Relaxed structures from a DFT study of Al(N(CH3)2)3 adsorbed on Al/Sc-terminated Al3Sc(111) precovered with 15.3 Al per nm²

They can include metastable forms and reference structures, such as a clean host or a free molecule. Learned potentials proposed many of the starting structures, and made any amorphous part.

A slab (Al116C6H18N3Sc28), relaxed in rev-vdW-DF2 with the first 56 atoms held:
171
Lattice="15.3199 0 0 -7.66 13.2674 0 0 0 30" pbc="T T F"
Sc 0 0 6
Al 7.66 0 6
Al 2.736 0.948 6
Al 10.396 0.948 6
Sc 5.471 1.895 6
Al 13.131 1.895 6
Al 0.547 2.843 6
Al 8.207 2.843 6
Al 3.283 3.791 6
Sc 10.943 3.791 6
Al -1.641 4.738 6
Al 6.019 4.738 6
Sc 1.094 5.686 6
Al 8.754 5.686 6
Al -3.83 6.634 6
Al 3.83 6.634 6
Al -1.094 7.581 6
Sc 6.566 7.581 6
Al 1.641 8.529 6
Al 9.301 8.529 6
Sc -3.283 9.477 6
Al 4.377 9.477 6
Al -0.547 10.424 6
Al 7.113 10.424 6
Al -5.471 11.372 6
Sc 2.189 11.372 6
Al -2.736 12.32 6
Al 4.924 12.32 6
Al 6.019 0.316 8.364
Al 13.678 0.316 8.364
Al 1.094 1.264 8.364
Sc 8.754 1.264 8.364
Al 3.83 2.211 8.364
Al 11.49 2.211 8.364
Sc -1.094 3.159 8.364
Al 6.566 3.159 8.364
Al 1.641 4.107 8.364
Al 9.301 4.107 8.364
Sc 4.377 5.054 8.364
Al 12.037 5.054 8.364
Al -0.547 6.002 8.364
Al 7.113 6.002 8.364
Al 2.189 6.95 8.364
Sc 9.848 6.95 8.364
Al -2.736 7.897 8.364
Al 4.924 7.897 8.364
Sc 0 8.845 8.364
Al 7.66 8.845 8.364
Al -4.924 9.793 8.364
Al 2.736 9.793 8.364
Al -2.189 10.74 8.364
Sc 5.471 10.74 8.364
Al 0.547 11.688 8.364
Al 8.207 11.688 8.364
Sc -4.377 12.636 8.364
Al 3.283 12.636 8.364
Al 4.404 0.633 10.74
Sc 12.039 0.633 10.738
Al -0.528 1.591 10.707
Al 7.134 1.576 10.743
Sc 2.224 2.54 10.747
Al 9.842 2.512 10.738
Al 4.937 3.499 10.725
Al 12.604 3.46 10.727
Al 10.395 5.356 10.742
Al 5.454 6.342 10.713
Al 8.206 7.269 10.724
Al -4.388 8.176 10.713
Al -1.634 9.135 10.736
Al 5.999 9.19 10.709
Sc 8.758 10.112 10.748
Al -3.823 11.06 10.731
Al 6.562 12.004 10.716
Al -5.98 12.953 10.704
Al 0.027 4.432 10.792
Sc 7.665 4.428 10.768
Al 2.723 5.392 10.81
Sc -2.186 6.287 10.783
Al 0.548 7.245 10.834
Sc 3.268 8.228 10.756
Al 1.075 10.097 10.752
Al 3.812 11.066 10.755
Sc -1.09 12.002 10.782
Al 1.638 12.954 10.759
Sc 6.537 7.672 12.993
Sc -3.34 9.413 12.994
Sc -7.588 13.256 12.969
Al 2.813 0.93 13.127
Sc 5.537 1.944 13.065
Al 13.196 1.851 13.084
Al 0.589 2.78 13.069
Sc 10.937 3.719 13.071
Al 6.017 4.853 13.066
Al 9.279 8.498 13.139
Al 4.337 9.534 13.143
Al -0.619 10.355 13.143
Al 7.09 10.47 13.129
Al -5.441 11.379 13.148
Sc 2.121 11.387 13.122
Al 7.63 0.008 13.243
Al 10.411 0.902 13.165
Al 8.232 2.864 13.175
Al 3.35 3.809 13.204
Al -1.643 4.632 13.241
Al 11.433 6.57 13.157
Al 3.841 6.658 13.226
Al -1.155 7.53 13.23
Al 1.589 8.551 13.246
Al 4.956 12.331 13.186
Al 8.724 5.71 13.257
Al -2.742 12.29 13.254
Sc 1.097 5.633 13.351
Al 13.933 0.483 15.44
Al 5.468 3.832 15.427
Al 1.381 1.137 15.458
Al 4.04 1.567 15.545
Al 12.643 2.898 15.547
Al 6.865 6.277 15.491
Al -3.152 7.753 15.5
Al 5.017 8.252 15.517
Al 7.606 9.031 15.489
Al -5.048 9.72 15.495
Al -2.274 10.338 15.505
Al 8.288 11.735 15.492
Al 7.298 1.938 15.631
Al 10.104 2.16 15.616
Al -0.046 3.379 15.611
Al 11.154 5.142 15.613
Al 2.431 7.354 15.605
Al 3.056 10.084 15.567
Al 0.419 10.534 15.65
Al 3.762 12.824 15.645
Al 8.617 4.35 15.794
Al 5.685 10.957 15.781
Al -4.337 12.262 15.81
Al -1.634 12.902 15.835
Al 1.169 13.017 15.769
Al 2.643 3.959 15.857
Al -1.61 5.54 15.89
Al 9.414 7.129 15.881
Al -0.414 7.997 15.861
Al 4.474 5.926 16.684
Al 0.808 5.716 16.821
H 2.374 1.566 18.333
Al 2.768 4.475 18.497
H 5.536 3.831 18.627
N 4.372 5.622 18.644
H 0.132 3.563 18.792
N 1.078 5.481 18.769
H 6.479 5.336 18.853
H 3.62 7.596 18.938
H 1.579 7.535 19.034
C 5.537 4.819 19.109
H -0.932 4.927 19.239
C 0.091 4.521 19.334
H 5.352 7.403 19.279
C 2.576 1.721 19.405
C 4.366 6.915 19.369
C 0.988 6.751 19.525
H -0.059 7.099 19.56
H 3.409 1.043 19.688
N 2.893 3.108 19.67
H 1.678 1.383 19.967
H 5.497 4.671 20.2
H 0.304 4.327 20.398
H 4.146 6.771 20.441
H 1.344 6.623 20.562
C 3.143 3.351 21.075
H 3.344 4.419 21.268
H 4.017 2.779 21.452
H 2.276 3.062 21.71

A slab (Al116C6H18N3Sc28), relaxed in rev-vdW-DF2 with the first 56 atoms held:
171
Lattice="15.3199 0 0 -7.66 13.2674 0 0 0 30" pbc="T T F"
Sc 0 0 6
Al 7.66 0 6
Al 2.736 0.948 6
Al 10.396 0.948 6
Sc 5.471 1.895 6
Al 13.131 1.895 6
Al 0.547 2.843 6
Al 8.207 2.843 6
Al 3.283 3.791 6
Sc 10.943 3.791 6
Al -1.641 4.738 6
Al 6.019 4.738 6
Sc 1.094 5.686 6
Al 8.754 5.686 6
Al -3.83 6.634 6
Al 3.83 6.634 6
Al -1.094 7.581 6
Sc 6.566 7.581 6
Al 1.641 8.529 6
Al 9.301 8.529 6
Sc -3.283 9.477 6
Al 4.377 9.477 6
Al -0.547 10.424 6
Al 7.113 10.424 6
Al -5.471 11.372 6
Sc 2.189 11.372 6
Al -2.736 12.32 6
Al 4.924 12.32 6
Al 6.019 0.316 8.364
Al 13.678 0.316 8.364
Al 1.094 1.264 8.364
Sc 8.754 1.264 8.364
Al 3.83 2.211 8.364
Al 11.49 2.211 8.364
Sc -1.094 3.159 8.364
Al 6.566 3.159 8.364
Al 1.641 4.107 8.364
Al 9.301 4.107 8.364
Sc 4.377 5.054 8.364
Al 12.037 5.054 8.364
Al -0.547 6.002 8.364
Al 7.113 6.002 8.364
Al 2.189 6.95 8.364
Sc 9.848 6.95 8.364
Al -2.736 7.897 8.364
Al 4.924 7.897 8.364
Sc 0 8.845 8.364
Al 7.66 8.845 8.364
Al -4.924 9.793 8.364
Al 2.736 9.793 8.364
Al -2.189 10.74 8.364
Sc 5.471 10.74 8.364
Al 0.547 11.688 8.364
Al 8.207 11.688 8.364
Sc -4.377 12.636 8.364
Al 3.283 12.636 8.364
Al 4.393 0.628 10.73
Al -0.517 1.576 10.733
Al 7.126 1.583 10.724
Sc 2.227 2.535 10.74
Al 9.839 2.511 10.72
Al 12.63 3.449 10.717
Al 4.928 3.517 10.722
Al 10.391 5.36 10.73
Al 5.459 6.335 10.732
Al 8.205 7.26 10.743
Al -4.383 8.185 10.724
Sc 3.269 8.242 10.747
Al -1.648 9.134 10.748
Al 6.009 9.194 10.726
Al 1.064 10.096 10.715
Al -3.822 11.054 10.748
Al 3.835 11.076 10.731
Al 6.576 12.006 10.742
Al -5.986 12.95 10.734
Al 1.628 12.972 10.719
Sc 12.038 0.629 10.786
Al 0.034 4.431 10.797
Sc 7.664 4.427 10.787
Al 2.721 5.393 10.803
Sc -2.19 6.29 10.751
Al 0.54 7.245 10.802
Sc 8.765 10.101 10.756
Sc -1.096 12.003 10.787
Sc 5.513 1.954 13.021
Sc 10.983 3.71 13.003
Sc 6.521 7.657 13.034
Sc 2.123 11.4 13.007
Al 2.811 0.956 13.118
Al 13.22 1.852 13.138
Al 0.628 2.811 13.1
Al 6.015 4.825 13.136
Al 11.455 6.55 13.122
Al 3.81 6.714 13.134
Al 1.564 8.569 13.148
Sc -3.344 9.417 13.055
Al 4.332 9.558 13.15
Al -0.619 10.382 13.15
Al 7.084 10.456 13.146
Sc -7.586 13.246 13.071
Al 7.614 0.011 13.194
Al 10.4 0.921 13.182
Al 8.219 2.875 13.188
Al 3.33 3.831 13.231
Al -1.62 4.666 13.165
Al -1.156 7.545 13.205
Al 9.276 8.478 13.162
Al -5.439 11.358 13.169
Al 8.744 5.671 13.321
Al -2.724 12.32 13.295
Al 4.956 12.336 13.265
Sc 1.097 5.695 13.383
Al 1.519 0.893 15.492
Al 9.906 2.441 15.494
Al 12.559 2.911 15.501
Al 5.335 3.71 15.533
Al 10.957 5.095 15.531
Al -3.195 7.596 15.538
Al 7.5 8.945 15.505
Al 0.77 10.378 15.502
Al 3.584 11.232 15.464
Al 8.326 11.581 15.504
Al 1.476 13.017 15.521
Al 4.288 1.207 15.568
Al 7.187 1.784 15.558
Al 6.418 6.247 15.556
Al 4.822 8.445 15.572
Al -5.081 9.509 15.583
Al -2.043 10.066 15.597
Al 14.058 0.386 15.664
Al -0.059 3.18 15.675
Al 3.64 5.835 15.716
Al 2.17 8.03 15.769
Al -4.14 11.94 15.806
Al -1.58 5.396 15.857
Al 9.131 6.958 15.885
Al -0.471 7.842 15.926
Al -1.307 12.584 15.919
Al 2.602 3.379 15.974
Al 8.193 4.346 15.976
Al 11.498 0.559 16.559
Al 1.051 5.609 16.57
Al 5.936 10.814 16.562
H 0.923 1.314 18.306
Al 5.992 13.092 18.311
N 11.834 0.59 18.524
H 12.833 2.483 18.516
N 5.953 11.11 18.513
H 8.088 11.192 18.628
H 3.903 10.556 18.681
H 11.076 2.564 18.84
H 2.798 12.256 18.832
C 11.997 1.982 19.026
H 7.379 9.584 18.957
C 7.246 10.67 19.106
H 5.055 9.305 19.192
C 4.856 10.391 19.201
H 9.836 0.597 19.253
C 3.072 13.22 19.28
C 0.698 1.197 19.378
N 14.755 0.519 19.564
H 1.544 0.641 19.839
H 0.695 2.213 19.827
H 12.208 1.98 20.108
H 7.272 10.89 20.186
H 4.758 10.717 20.251
H 3.348 13.063 20.337
C 14.425 0.362 20.965
H 5.802 13.106 21.095
H 14.34 1.339 21.487
H 7.533 13.042 21.515

A slab (Al116C6H18N3Sc28), relaxed in rev-vdW-DF2 with the first 56 atoms held:
171
Lattice="15.3199 0 0 -7.66 13.2674 0 0 0 30" pbc="T T F"
Sc 0 0 6
Al 7.66 0 6
Al 2.736 0.948 6
Al 10.396 0.948 6
Sc 5.471 1.895 6
Al 13.131 1.895 6
Al 0.547 2.843 6
Al 8.207 2.843 6
Al 3.283 3.791 6
Sc 10.943 3.791 6
Al -1.641 4.738 6
Al 6.019 4.738 6
Sc 1.094 5.686 6
Al 8.754 5.686 6
Al -3.83 6.634 6
Al 3.83 6.634 6
Al -1.094 7.581 6
Sc 6.566 7.581 6
Al 1.641 8.529 6
Al 9.301 8.529 6
Sc -3.283 9.477 6
Al 4.377 9.477 6
Al -0.547 10.424 6
Al 7.113 10.424 6
Al -5.471 11.372 6
Sc 2.189 11.372 6
Al -2.736 12.32 6
Al 4.924 12.32 6
Al 6.019 0.316 8.364
Al 13.678 0.316 8.364
Al 1.094 1.264 8.364
Sc 8.754 1.264 8.364
Al 3.83 2.211 8.364
Al 11.49 2.211 8.364
Sc -1.094 3.159 8.364
Al 6.566 3.159 8.364
Al 1.641 4.107 8.364
Al 9.301 4.107 8.364
Sc 4.377 5.054 8.364
Al 12.037 5.054 8.364
Al -0.547 6.002 8.364
Al 7.113 6.002 8.364
Al 2.189 6.95 8.364
Sc 9.848 6.95 8.364
Al -2.736 7.897 8.364
Al 4.924 7.897 8.364
Sc 0 8.845 8.364
Al 7.66 8.845 8.364
Al -4.924 9.793 8.364
Al 2.736 9.793 8.364
Al -2.189 10.74 8.364
Sc 5.471 10.74 8.364
Al 0.547 11.688 8.364
Al 8.207 11.688 8.364
Sc -4.377 12.636 8.364
Al 3.283 12.636 8.364
Al 4.405 0.636 10.735
Al -0.521 1.586 10.727
Al 7.139 1.579 10.728
Al 9.849 2.513 10.733
Al 4.938 3.507 10.722
Al 12.62 3.453 10.727
Al 10.393 5.354 10.734
Al 5.457 6.339 10.724
Al 8.204 7.267 10.734
Al -4.391 8.179 10.711
Al -1.645 9.124 10.731
Al 5.999 9.193 10.715
Al 1.062 10.093 10.713
Al -3.827 11.059 10.733
Al 3.82 11.07 10.737
Al 6.568 12.007 10.739
Al -5.973 12.955 10.721
Al 1.638 12.966 10.729
Sc 12.042 0.628 10.783
Sc 2.229 2.538 10.752
Al 0.028 4.433 10.803
Sc 7.665 4.425 10.765
Al 2.725 5.386 10.81
Sc -2.19 6.285 10.77
Al 0.534 7.233 10.804
Sc 3.261 8.232 10.758
Sc 8.755 10.113 10.761
Sc -1.093 12.004 10.78
Sc 5.559 1.958 13.041
Sc 10.974 3.718 13.038
Sc 6.522 7.673 13.01
Sc -3.349 9.41 12.996
Sc 2.096 11.386 13.032
Sc -7.556 13.252 13.018
Al 2.852 0.957 13.137
Al 13.224 1.842 13.136
Al 0.629 2.802 13.087
Al 6.019 4.843 13.098
Al 11.436 6.562 13.113
Al 1.544 8.545 13.126
Al 4.32 9.56 13.135
Al -0.644 10.36 13.097
Al 7.634 0.011 13.202
Al 10.414 0.905 13.209
Al 8.251 2.887 13.174
Al 3.36 3.835 13.242
Al -1.646 4.676 13.231
Al 3.81 6.708 13.185
Al 9.266 8.485 13.151
Al 7.081 10.469 13.159
Al -5.421 11.376 13.168
Al 8.732 5.702 13.264
Al -1.149 7.554 13.297
Al -2.721 12.313 13.28
Al 4.929 12.336 13.3
Sc 1.079 5.67 13.365
Al 14.2 0.667 15.544
Al 1.593 1 15.524
Al 12.719 2.977 15.543
Al 5.533 3.772 15.52
Al 6.654 6.263 15.534
Al -3.139 7.712 15.462
Al 4.86 8.384 15.546
Al 7.521 9.011 15.533
Al -5.058 9.618 15.51
Al -2.217 10.243 15.495
Al 0.551 10.412 15.485
Al 3.245 10.542 15.55
Al 8.416 11.689 15.539
Al 4.376 1.326 15.627
Al 7.347 1.842 15.577
Al 10.119 2.283 15.611
Al 0.096 3.326 15.621
Al 11.202 5.166 15.551
Al 1.412 12.947 15.587
Al 1.971 7.941 15.688
Al 8.531 4.374 15.811
Al 3.858 5.919 15.842
Al 9.299 7.047 15.826
Al 5.833 11.195 15.825
Al -1.368 5.633 15.896
Al -4.188 12.104 15.852
Al -1.344 12.705 15.89
Al 4.009 13.253 15.908
Al 2.803 3.443 15.953
Al -0.686 8.264 16.532
Al 1.297 5.542 16.684
H 12.347 4.232 18.499
Al -0.81 6.242 18.496
N -0.8 8.211 18.535
H -2.936 8.109 18.572
H 0.049 3.602 18.668
N 1.012 5.515 18.661
H 1.237 8.807 18.736
H -2.262 9.758 18.718
H 1.796 3.561 19.034
H 2.351 7.146 18.969
C -2.121 8.703 19.011
H 0.053 10.093 19.038
C 0.862 4.131 19.188
C 0.258 9.018 19.185
H 3.003 5.556 19.41
C 2.093 6.181 19.422
C 12.419 4.517 19.561
N -1.931 5.576 19.743
H 11.405 4.825 19.89
H 12.684 3.604 20.138
H -2.191 8.626 20.109
H 0.624 4.154 20.265
H 0.306 8.821 20.271
H 1.799 6.34 20.474
C -1.817 5.981 21.13
H -1.058 6.772 21.255
H -2.775 6.377 21.53
H -1.52 5.136 21.788

A slab (Al116C6H18N3Sc28), relaxed in rev-vdW-DF2 with the first 56 atoms held:
171
Lattice="15.3199 0 0 -7.66 13.2674 0 0 0 30" pbc="T T F"
Sc 0 0 6
Al 7.66 0 6
Al 2.736 0.948 6
Al 10.396 0.948 6
Sc 5.471 1.895 6
Al 13.131 1.895 6
Al 0.547 2.843 6
Al 8.207 2.843 6
Al 3.283 3.791 6
Sc 10.943 3.791 6
Al -1.641 4.738 6
Al 6.019 4.738 6
Sc 1.094 5.686 6
Al 8.754 5.686 6
Al -3.83 6.634 6
Al 3.83 6.634 6
Al -1.094 7.581 6
Sc 6.566 7.581 6
Al 1.641 8.529 6
Al 9.301 8.529 6
Sc -3.283 9.477 6
Al 4.377 9.477 6
Al -0.547 10.424 6
Al 7.113 10.424 6
Al -5.471 11.372 6
Sc 2.189 11.372 6
Al -2.736 12.32 6
Al 4.924 12.32 6
Al 6.019 0.316 8.364
Al 13.678 0.316 8.364
Al 1.094 1.264 8.364
Sc 8.754 1.264 8.364
Al 3.83 2.211 8.364
Al 11.49 2.211 8.364
Sc -1.094 3.159 8.364
Al 6.566 3.159 8.364
Al 1.641 4.107 8.364
Al 9.301 4.107 8.364
Sc 4.377 5.054 8.364
Al 12.037 5.054 8.364
Al -0.547 6.002 8.364
Al 7.113 6.002 8.364
Al 2.189 6.95 8.364
Sc 9.848 6.95 8.364
Al -2.736 7.897 8.364
Al 4.924 7.897 8.364
Sc 0 8.845 8.364
Al 7.66 8.845 8.364
Al -4.924 9.793 8.364
Al 2.736 9.793 8.364
Al -2.189 10.74 8.364
Sc 5.471 10.74 8.364
Al 0.547 11.688 8.364
Al 8.207 11.688 8.364
Sc -4.377 12.636 8.364
Al 3.283 12.636 8.364
Al 4.394 0.632 10.723
Al -0.515 1.592 10.734
Al 7.137 1.579 10.725
Sc 2.216 2.534 10.735
Al 9.848 2.51 10.725
Al 4.936 3.511 10.702
Al 12.643 3.455 10.734
Al 10.391 5.347 10.726
Sc -2.199 6.278 10.726
Al 5.458 6.34 10.746
Al 8.207 7.263 10.747
Al -4.395 8.184 10.717
Al -1.659 9.145 10.724
Al 5.996 9.188 10.735
Al 1.058 10.093 10.727
Al -3.831 11.06 10.743
Al 3.82 11.07 10.739
Al 6.562 12.003 10.742
Al -5.986 12.955 10.722
Al 1.635 12.965 10.727
Sc 12.045 0.635 10.78
Al 0.03 4.425 10.813
Sc 7.666 4.421 10.784
Al 2.719 5.395 10.812
Al 0.541 7.242 10.803
Sc 3.258 8.233 10.764
Sc 8.753 10.11 10.772
Sc -1.095 12.009 10.78
Sc 5.521 1.964 13.005
Sc 11 3.699 13.02
Al -1.165 7.537 13.049
Sc -3.356 9.408 13.035
Sc 2.099 11.403 13.038
Sc -7.565 13.259 13.029
Al 2.813 0.983 13.1
Al 13.24 1.853 13.13
Al 3.351 3.847 13.101
Al 6.033 4.834 13.137
Al 11.453 6.54 13.091
Sc 6.549 7.669 13.059
Al 4.322 9.567 13.143
Al -0.643 10.381 13.124
Al 7.605 0.012 13.201
Al 10.408 0.912 13.192
Al 8.238 2.876 13.208
Al 3.837 6.729 13.206
Al 9.278 8.486 13.173
Al 1.576 8.584 13.214
Al 7.082 10.473 13.182
Al -5.419 11.385 13.175
Al 0.602 2.85 13.265
Al -1.602 4.708 13.258
Al 8.763 5.663 13.282
Al -2.732 12.326 13.282
Al 4.923 12.338 13.263
Sc 1.126 5.727 13.408
Al 14.17 0.704 15.532
Al 1.532 1.001 15.521
Al 4.226 1.297 15.511
Al 12.662 3.03 15.499
Al 5.253 3.754 15.487
Al 10.911 5.097 15.526
Al -3.214 7.565 15.473
Al 8.442 11.689 15.548
Al 7.188 1.802 15.564
Al 9.993 2.331 15.568
Al 2.336 3.601 15.571
Al 6.43 6.241 15.6
Al -0.456 7.603 15.564
Al 4.876 8.449 15.554
Al 7.49 9.095 15.587
Al -5.069 9.54 15.589
Al -2.102 10.035 15.568
Al 0.559 10.325 15.571
Al 3.251 10.653 15.591
Al 1.337 12.929 15.572
Al 11.596 0.073 15.833
Al 9.072 7.009 15.791
Al 5.831 11.301 15.81
Al -4.115 11.995 15.819
Al 8.25 4.32 15.928
Al 3.675 5.948 15.872
Al 2.162 8.135 15.947
Al -1.401 12.607 15.897
Al -0.117 3.02 16.59
Al -1.837 5.438 16.558
Al 1.081 5.701 16.712
N -0.115 2.938 18.597
N -1.922 5.584 18.556
H -1.005 7.515 18.635
H 1.371 1.405 18.732
H 13.171 2.294 18.681
H 2.015 3.073 18.734
H 12.043 3.941 18.709
H -2.79 7.537 18.669
H 14.368 1 18.878
Al -0.102 4.889 18.908
H 11.303 5.536 18.94
C -1.895 6.996 19.025
C -1.177 2.051 19.129
C 1.194 2.433 19.095
C 12.205 4.934 19.147
H 1.93 6.689 19.907
H -1.861 7.033 20.127
H 14.067 2.134 20.227
H 1.213 2.436 20.197
H 12.309 4.836 20.242
N 0.482 5.309 20.565
C 1.518 6.283 20.843
H 2.36 5.838 21.415
H 1.137 7.136 21.444
H -0.865 4.009 21.549
C -0.07 4.738 21.776
H 0.699 4.21 22.379
H -0.516 5.512 22.437
